Relaxed structures from a DFT study of a Ga vacancy near the interface of Si3N4 on the polar faces of Al0.25Ga0.75N

They can include metastable forms and reference structures, such as a clean host or a free molecule. Learned potentials proposed many of the starting structures, and made any amorphous part.

A periodic cell (Al40Ga109H42N292Si100, charge -1, net moment 2 μB), relaxed in HSE06:
583
Lattice="11.0371 11.4701 0 -11.9201 11.4701 0 -0.3003 -0.2072 23.7841" pbc="T T T"
H -4.186 10.318 0.019
H 7.278 10.33 0.008
N 0.039 6.633 0.533
N -1.722 12.672 0.472
N 9.757 12.673 0.466
N -0.402 18.1 0.524
N -2.304 4.411 0.675
N -2.748 15.878 0.67
N 0.751 3.525 0.831
N 2.12 8.901 0.844
N -0.917 9.683 0.828
N -7.172 11.077 0.766
N 4.303 11.076 0.766
N -4.929 13.451 0.797
N 6.549 13.453 0.792
N -8.089 14.187 0.827
N 3.391 14.184 0.83
N 0.31 14.992 0.831
N -5.833 16.497 0.758
N 5.65 16.497 0.763
N 1.685 20.37 0.832
N -1.357 21.152 0.812
N -3.172 7.374 0.919
N -6.232 8.041 0.91
N 5.237 8.041 0.902
N -10.282 11.887 0.947
N 2.663 17.274 0.946
N -3.618 18.841 0.903
N 3.097 5.807 0.956
N -4.008 10.422 1.006
N 7.467 10.424 0.994
N 1.194 11.887 0.954
Ga -3.178 13.97 1.244
Ga 8.3 13.97 1.239
Al 0.407 1.679 1.347
Ga -1.338 7.859 1.335
Al -2.228 10.972 1.32
Al 9.25 10.969 1.305
Ga -1.782 19.327 1.319
Ga -0.526 4.873 1.393
Ga -3.644 5.574 1.442
Al 4.761 6.268 1.45
Ga 1.787 7.051 1.375
Al 0.837 10.191 1.424
Ga -5.382 11.746 1.424
Ga 6.094 11.748 1.418
Ga -8.556 12.365 1.43
Ga 2.92 12.364 1.434
Al -0.036 13.15 1.355
Ga -6.233 14.662 1.395
Ga 5.246 14.662 1.397
Ga -0.97 16.341 1.387
Ga -4.088 17.043 1.434
Ga 1.35 18.519 1.361
Al 0.398 21.659 1.41
Ga 2.579 4.095 1.456
Ga -4.491 8.632 1.545
Ga 6.983 8.631 1.524
Ga -7.576 9.329 1.488
Ga 3.899 9.33 1.492
Ga 2.138 15.566 1.454
Al 4.322 17.738 1.451
N -2.689 2.518 3.245
N -2.252 10.938 3.236
N 9.225 10.937 3.22
N -3.129 13.986 3.25
N 0.358 1.76 3.259
N -0.515 4.847 3.306
N -1.377 7.842 3.294
N 0.86 10.077 3.33
N -0.084 13.227 3.27
N -0.958 16.313 3.295
N 1.296 18.58 3.349
N -1.82 19.307 3.272
N 0.422 21.544 3.316
N 2.574 4.055 3.401
N -3.653 5.548 3.365
N -6.652 6.328 3.37
N 4.824 6.328 3.368
N 1.731 7.113 3.369
N 6.94 8.613 3.427
N -7.577 9.322 3.411
N 3.895 9.322 3.416
N -5.394 11.676 3.37
N 6.08 11.679 3.362
N -8.425 12.426 3.374
N 3.051 12.426 3.38
N -6.26 14.791 3.352
N 5.22 14.792 3.354
N 2.134 15.525 3.399
N -4.097 17.013 3.351
N -4.53 8.614 3.451
Ga -1.38 1.244 3.925
Al 3.041 5.829 3.92
Ga -0.933 9.649 3.933
Ga -10.234 11.919 3.901
Ga 1.244 11.919 3.918
Ga -1.823 12.715 3.942
Ga -4.923 13.485 3.929
Ga 6.556 13.482 3.928
Al 2.599 17.299 3.919
Ga -1.375 21.109 3.911
Ga 0.802 3.52 3.964
Ga -2.277 4.286 3.951
Ga -0.034 6.608 3.993
Ga -3.149 7.342 3.98
Al -6.264 8.078 4.013
Al 5.215 8.078 4.01
Al 2.138 8.854 3.998
Ga -4.026 10.436 3.971
Ga 7.445 10.429 3.95
Ga -7.136 11.142 4.034
Ga 4.343 11.143 4.034
Ga -8.017 14.225 3.987
Ga 3.461 14.226 3.988
Ga 0.36 14.994 3.964
Ga -2.718 15.761 3.951
Al -5.831 16.526 3.972
Al 5.646 16.526 3.975
Ga -0.472 18.075 3.979
Ga -3.596 18.81 3.959
Al 1.701 20.317 3.981
N 2.996 5.842 5.846
N 2.562 17.31 5.843
N -1.378 1.229 5.872
N 0.773 3.543 5.918
N -2.227 4.298 5.899
N -0.033 6.558 5.942
N -3.144 7.359 5.914
N -6.286 8.127 5.891
N 5.188 8.128 5.887
N -9.309 8.842 5.875
N 2.163 8.851 5.898
N -0.944 9.651 5.883
N 7.414 10.448 5.894
N -4.057 10.455 5.921
N -10.227 11.934 5.869
N 1.253 11.93 5.89
N -1.823 12.698 5.893
N -4.933 13.428 5.899
N 6.549 13.424 5.9
N -8.027 14.219 5.927
N 3.456 14.218 5.928
N 0.335 15.011 5.915
N -2.667 15.773 5.896
N -5.816 16.511 5.853
N 5.667 16.511 5.859
N -0.457 18.017 5.906
N -3.604 18.827 5.874
N -1.385 21.11 5.86
N -7.114 11.127 5.984
N 4.369 11.128 5.982
Ga -2.712 2.491 6.513
Ga 2.569 4.05 6.521
Al -0.497 4.8 6.524
Ga -3.605 5.555 6.5
Ga -6.707 6.318 6.518
Ga 4.775 6.319 6.513
Al 1.722 7.093 6.491
Ga -1.367 7.874 6.535
Ga -4.505 8.644 6.507
Ga 6.98 8.636 6.501
Al -7.59 9.36 6.525
Al 3.896 9.362 6.524
Ga -10.655 10.133 6.494
Ga 0.832 10.147 6.549
Ga -2.269 10.919 6.544
Ga 9.215 10.9 6.482
Al -5.375 11.684 6.533
Al 6.11 11.676 6.531
Ga -3.157 13.976 6.514
Ga -6.252 14.731 6.533
Ga 5.229 14.725 6.535
Ga 2.127 15.521 6.522
Al -0.933 16.279 6.529
Ga -4.046 17.038 6.504
Al 1.275 18.559 6.486
Ga -1.817 19.316 6.543
Ga 0.385 1.731 6.551
Ga -8.474 12.433 6.564
Ga 3.013 12.433 6.564
Ga -0.056 13.21 6.558
N -0.489 4.793 8.42
N -3.652 5.555 8.435
N 1.724 7.095 8.381
N -4.532 8.626 8.45
N 6.937 8.617 8.442
N -7.547 9.324 8.414
N 3.921 9.327 8.414
N -10.385 10.262 8.417
N 9.03 11.084 8.389
N -5.384 11.686 8.435
N 6.085 11.684 8.436
N -0.914 16.239 8.419
N -4.113 17.008 8.431
N 1.286 18.559 8.375
N -1.855 19.253 8.389
N 0.421 1.708 8.525
N -2.719 2.508 8.455
N 2.611 4.01 8.481
N -6.652 6.313 8.477
N 4.82 6.313 8.472
N -1.374 7.911 8.476
N 0.846 10.188 8.52
N -2.268 10.914 8.494
N -8.491 12.481 8.526
N 2.981 12.47 8.525
N -0.022 13.163 8.526
N -3.163 13.971 8.453
N -6.292 14.752 8.489
N 5.193 14.751 8.492
N 2.174 15.473 8.481
Ga -2.282 4.314 9.036
Ga -0.039 6.605 9.027
Ga -3.166 7.36 9.02
Al -6.254 8.086 9.033
Al 5.226 8.084 9.029
Ga -2.716 15.795 9.018
Ga -0.517 18.113 9.018
Ga -3.565 18.84 9.009
Ga -1.367 1.262 9.143
Ga 0.845 3.526 9.134
Al -5.374 5.032 9.053
Ga 3.023 5.817 9.091
Ga -9.317 8.819 9.138
Ga 2.155 8.856 9.11
Ga -4.053 10.41 9.084
Ga 7.394 10.375 9.113
Ga -7.171 11.131 9.066
Ga 4.306 11.132 9.069
Ga -1.832 12.71 9.105
Ga -4.938 13.473 9.089
Ga 6.543 13.463 9.095
Al -8.017 14.236 9.105
Al 3.457 14.228 9.103
Ga 0.399 14.987 9.13
Al -5.813 16.503 9.051
Ga 2.569 17.283 9.092
Ga -0.92 9.695 9.191
Al 1.275 11.923 9.167
Al -10.198 11.968 9.208
N -5.352 5.003 10.947
N -3.137 7.383 10.928
N -6.268 8.089 10.921
N 5.215 8.088 10.918
N -2.722 15.788 10.945
N -5.787 16.479 10.944
N -0.46 18.134 10.948
N -3.566 18.868 10.925
N -2.286 4.318 10.959
N 2.966 5.847 11.037
N -0.019 6.645 10.951
N -4.046 10.412 11.047
N 4.269 11.05 11.01
N -7.209 11.052 11.007
N -1.85 12.767 11.049
N -8.009 14.248 11.005
N 3.459 14.238 11.003
N 2.52 17.319 11.041
N -1.405 1.32 11.065
N 0.822 3.508 11.127
N -9.303 8.82 11.092
N 2.178 8.809 11.078
N 7.439 10.418 11.059
N 1.246 11.924 11.089
N -10.213 11.956 11.11
N -4.879 13.454 11.06
N 6.596 13.454 11.065
N 0.377 14.973 11.128
N -0.921 9.756 11.21
Ga -0.512 4.868 11.53
Ga -0.953 16.364 11.511
N -1.34 21.294 11.496
Al -2.694 2.581 11.591
Ga -3.621 5.622 11.586
Ga -6.702 6.274 11.559
Ga 4.789 6.276 11.556
Ga -1.381 7.903 11.604
Ga -4.498 8.598 11.568
Ga 6.999 8.596 11.568
Al -7.559 9.27 11.611
Al 3.931 9.265 11.6
Ga -5.451 11.641 11.589
Ga 6.035 11.638 11.604
Al -0.088 13.187 11.644
Al -3.129 14.058 11.569
Ga -6.24 14.712 11.628
Ga 5.225 14.7 11.627
Ga -4.043 17.11 11.57
Ga -1.8 19.466 11.577
Al 0.357 1.718 11.664
Al 1.67 7.075 11.676
Ga -8.429 12.448 11.71
Ga 3.035 12.439 11.705
Al 1.214 18.557 11.68
Ga 2.607 4.064 11.781
Ga -2.347 11.032 11.752
Ga 9.18 11.015 11.755
Ga 2.156 15.535 11.78
Ga -10.57 10.136 11.897
Ga 0.943 10.121 11.863
H 0.242 1.551 13.242
H -0.203 12.975 13.223
H -8.144 12.622 13.297
H 3.258 12.596 13.29
N -2.55 2.952 13.399
N -5.823 11.484 13.421
N 5.648 11.507 13.436
N -2.975 14.408 13.378
N -1.121 16.654 13.448
N -0.685 5.201 13.457
N -3.402 5.773 13.501
N -6.465 6.1 13.457
N 4.997 6.105 13.457
N 1.388 7.157 13.549
N -1.49 7.815 13.498
N -4.5 8.278 13.456
N 6.974 8.266 13.455
N -3.862 17.218 13.494
N -1.945 19.234 13.496
N -7.415 8.678 13.563
N 4.052 8.69 13.556
N 0.946 18.631 13.558
N 2.947 4.277 13.661
N -6.347 14.614 13.732
N 5.123 14.613 13.732
N 2.505 15.75 13.661
N 1.568 9.833 13.817
N -2.902 11.473 13.808
N 8.554 11.509 13.843
H -0.02 4.537 13.881
Si -2.33 4.569 13.937
H 4.261 9.622 13.945
N -9.848 9.847 13.851
H 6.094 14.864 13.945
Si -2.768 16.031 13.918
H -0.46 15.983 13.858
Si -3.085 7.413 14.009
Si -5.99 7.61 14.044
Si 5.485 7.612 14.04
H -7.214 9.611 13.953
H -5.379 14.868 13.953
Si -3.528 18.861 14.001
Si -0.218 6.841 14.115
Si -0.667 18.301 14.108
Si -7.372 16.122 14.214
Si 4.105 16.123 14.215
H 0.447 2.658 14.308
Si 2.38 8.349 14.313
H 0.012 14.115 14.31
Si 1.943 19.817 14.325
H -2.164 10.982 14.36
H 9.304 10.996 14.35
Si -6.325 12.818 14.438
Si -4.525 11.196 14.488
Si 6.946 11.213 14.506
Si 5.158 12.833 14.462
Si -3.084 13.197 14.563
Si 8.387 13.202 14.586
N 0.554 3.396 15.015
N 0.116 14.851 15.018
Si 2.173 3.907 15.127
Si -10.567 10.604 15.121
Si 0.896 10.606 15.113
N -4.665 12.86 15.144
Si 1.732 15.377 15.127
N 6.8 12.88 15.174
N -10.395 12.281 15.386
N 1.084 12.277 15.384
N -0.807 10.655 15.534
N -1.237 22.12 15.537
N -2.271 4.327 15.605
N -2.717 15.784 15.588
N -3.016 7.86 15.716
N -8.552 14.216 15.711
N 2.928 14.215 15.71
N -3.467 19.316 15.716
N -1.381 1.846 15.78
N -5.789 7.654 15.758
N 5.679 7.658 15.754
N -4.892 10.183 15.79
N 6.576 10.184 15.793
N -7.262 11.946 15.771
N 4.21 11.946 15.777
N -1.825 13.309 15.767
N -0.389 6.793 15.869
N -7.222 16.309 15.948
N 4.255 16.309 15.949
N -0.831 18.253 15.869
Si -0.86 3.463 16.03
N -8.67 8.039 16.021
N 2.802 8.052 16.007
Si -1.306 14.931 16.022
Si -0.099 0.808 16.134
Si -0.541 12.284 16.134
Si -8.897 12.655 16.145
Si 2.58 12.655 16.148
H -2.428 5.117 16.212
H -2.882 16.578 16.19
N 1.944 5.257 16.256
Si -4.447 8.594 16.29
Si 7.029 8.591 16.285
N 1.5 16.721 16.259
Si -1.675 7.586 16.749
Si 4.367 7.936 16.746
Si -2.119 19.051 16.741
Si -7.104 7.932 16.752
N -10.189 10.032 16.768
N 1.279 10.026 16.752
Si -6.212 10.871 16.774
Si 5.261 10.87 16.779
Si -7.389 14.819 16.841
Si 4.089 14.82 16.844
H -5.515 13.525 16.919
H 5.963 13.527 16.923
Si 0.489 5.755 17.007
Si 0.044 17.222 17.004
Si 3.437 5.399 17.055
Si 2.994 16.871 17.057
Si -0.37 10.205 17.152
Si -0.805 21.671 17.154
Si -8.967 9.161 17.45
Si 2.504 9.165 17.446
N -7.233 9.579 17.382
N 4.235 9.58 17.383
N -0.412 4.22 17.473
N -0.859 15.685 17.467
N -6.233 13.834 17.579
N 5.243 13.835 17.583
H -4.67 6.055 17.698
H -5.113 17.526 17.695
N -1.182 8.919 17.791
N -9.328 12.832 17.792
N 2.144 12.834 17.792
N -1.623 20.385 17.787
N -0.148 0.317 17.863
N -2.079 6.437 17.945
N -0.59 11.789 17.861
N -2.52 17.905 17.944
N 4.047 6.708 17.952
N -4.398 8.773 18.007
N 7.074 8.773 18.004
N -5.077 11.597 18.032
N 6.398 11.596 18.034
N 3.616 18.174 17.957
N 3.495 4.012 18.063
N 3.053 15.483 18.064
H -9.894 12.098 18.188
H 1.576 12.103 18.191
N 0.601 6.751 18.442
N 0.161 18.216 18.442
H -3.174 13.616 18.514
H 8.31 13.618 18.511
Si -3.991 17.469 18.647
Si -3.549 5.998 18.652
Si -4.114 10.366 18.73
Si 7.363 10.364 18.728
Si -9.249 14.207 18.796
Si 2.23 14.208 18.797
Si -1.417 3.896 18.908
Si -1.862 15.366 18.903
N -1.831 2.214 18.983
Si -6.016 12.756 19.007
Si 5.462 12.756 19.009
N -2.275 13.684 18.981
N -3.124 4.436 19.202
Si -0.912 6.519 19.229
N -9.366 8.844 19.189
N 2.105 8.849 19.186
N -3.569 15.905 19.197
Si -1.354 17.988 19.226
Si -1.117 0.687 19.274
Si -1.559 12.16 19.276
N -2.505 10.677 19.355
N 8.972 10.675 19.353
Si -1.373 9.303 19.489
Si -1.815 20.77 19.483
Si -4.979 8.13 19.568
Si 6.497 8.129 19.564
Si 4.269 6.285 19.67
Si 3.83 17.753 19.674
N 1.298 3.036 19.825
Si 1.6 7.27 19.788
N -6.941 11.413 19.81
N 4.536 11.413 19.811
N 0.856 14.505 19.825
Si 1.16 18.737 19.787
N -0.549 4.985 19.935
N -0.992 16.452 19.932
N -8.112 13.771 19.983
N 3.368 13.772 19.984
N -6.501 16.382 20.027
N 4.981 16.381 20.032
N 2.56 5.866 20.127
N -3.982 6.867 20.102
N -6.584 7.93 20.123
N 4.891 7.931 20.12
N 2.12 17.334 20.129
N -4.426 18.336 20.098
N -1.584 7.78 20.172
N -4.841 9.759 20.169
N 6.635 9.758 20.168
N -5.527 13.961 20.222
N 5.953 13.96 20.226
N -2.025 19.248 20.17
Si -4.376 4.059 20.295
Si -4.819 15.531 20.291
N -0.028 9.894 20.44
Si -9.761 10.065 20.422
Si 1.717 10.067 20.423
N -9.783 11.792 20.36
N 1.695 11.793 20.359
N -0.469 21.362 20.435
Si 1.124 4.664 20.468
Si 0.68 16.132 20.466
Si 4.782 9.746 20.649
Si -7.029 14.843 20.61
Si 4.451 14.842 20.613
Si -6.696 9.746 20.65
Si -8.15 12.207 20.652
Si 3.328 12.209 20.653
Si 1.127 1.603 20.903
Si 0.685 13.074 20.904
H -0.826 22.175 20.95
N -0.491 0.938 20.997
H -0.385 10.708 20.954
N -0.932 12.408 20.998
Si -2.789 7.378 21.32
Si -3.231 18.847 21.315
H -0.294 19.693 21.347
N 0.694 7.367 21.402
H 0.148 8.226 21.351
N 0.253 18.834 21.399
N -8.338 9.894 21.517
N 3.139 9.892 21.517
Si -4.218 10.095 21.767
Si 7.261 10.094 21.763
N -4.132 4.326 22.034
N -3.546 11.748 22.021
N 7.932 11.748 22.016
N -4.576 15.796 22.03
N 0.772 4.832 22.182
N -1.936 6.033 22.213
N -3.281 8.745 22.176
N 8.197 8.744 22.171
N 0.329 16.299 22.179
N -2.379 17.5 22.208
N -5.947 10.153 22.253
N 5.53 10.153 22.251
H -4.351 12.295 22.343
H 7.127 12.296 22.336
N -7.854 12.414 22.33
N 3.624 12.413 22.33
N -7.415 15.117 22.265
N 4.066 15.115 22.269
Si -1.668 1.257 22.373
N 1.665 2.3 22.392
N -1.372 3.037 22.379
H -6.015 6.14 22.394
H 5.462 6.141 22.39
Si -2.109 12.726 22.377
N 1.225 13.769 22.393
N -1.813 14.505 22.379
Si -0.17 6.241 22.493
Si -0.613 17.709 22.488
Si -2.522 4.407 22.687
Si -2.965 15.875 22.683
Si -7.427 10.832 22.802
Si 4.05 10.83 22.802
Si -6.16 16.221 22.789
Si 5.321 16.22 22.793
Si 0.366 3.352 22.893
Si -8.501 13.886 22.891
Si 2.979 13.884 22.894
Si -0.074 14.82 22.893
H 1.887 8.682 23.609
H -1.265 9.458 23.59
H 1.456 20.153 23.597
H -1.705 20.928 23.574
H -3.525 7.33 23.694
H -6.5 7.884 23.675
H 4.958 7.882 23.667
H -3.971 18.793 23.678
